Computed values

[r2SCAN] Sr2Pd2Sn3 [C2/m, No. 12]: mean atoms-in-molecules (AIM) charge on Sr = 1.34 e, mean atoms-in-molecules (AIM) charge on Pd = -0.95 e, mean atoms-in-molecules (AIM) charge on Sn = -0.26 e
[r2SCAN] YScP [I4/mmm, No. 139]: normalized volume derivative of the magnetic moment, (V/M)(dM/dV) = 1.66, hydrostatic bulk modulus = 84.8 GPa
[r2SCAN+rVV10] ordered Cs0.5K0.5MgP [P4mm, No. 99]: valence-band hole effective mass within the ab plane = 0.68 m0, c-axis hole effective mass = 4.6 m0
[r2SCAN] SrMg2Au2In [P-3m1, No. 164]: interband ε2 at 0.5 eV = 62, interband ε2 at 0.75 eV = 52, interband ε2 at 1 eV = 31, interband ε2 at 1.25 eV = 20, interband ε2 at 1.5 eV = 19, interband ε2 at 2 eV = 21
[r2SCAN] Ba9Nb2O(CN2)N8 [P-1, No. 2]: elastic stiffness constant C24 = 0.2 GPa, elastic stiffness constant C25 = 0.9 GPa, elastic stiffness constant C26 = -1.1 GPa, elastic stiffness constant C34 = 1.1 GPa, elastic stiffness constant C35 = -1.0 GPa, elastic stiffness constant C36 = -2.1 GPa
[r2SCAN] Mg3Zr2 [R-3m]: unscreened free-electron (Drude) plasma energy = 3.62 eV, smallest principal value of unscreened ħω_p = 3.02 eV, lowest plasmon frequency = 12.75 eV, plasmonic figure of merit −ε′/ε″ at 633 nm = 0.87, αs (opaque sample) = 27 %, luminous transmittance of a 10 nm thick film = 22 %
[r2SCAN+U] Ni2CoTi3(PO4)6 [P1]: elastic stiffness constant C24 = -3.1 GPa, elastic stiffness constant C25 = -2.2 GPa, elastic stiffness constant C26 = -13.8 GPa, elastic stiffness constant C34 = -7.2 GPa, elastic stiffness constant C35 = -10.8 GPa, elastic stiffness constant C36 = -7.4 GPa
[r2SCAN+rVV10] La4Bi2AsS [Imma, No. 74]: occupied Bi 6p band center relative to the Fermi level = -2.02 eV, occupation n_4s per As atom = 1.5, occupied As 4s band center relative to the Fermi level = -10.44 eV, occupation n_4p per As atom = 3.8, occupied As 4p band center relative to the Fermi level = -2.56 eV, occupation n_3p per S atom = 4.6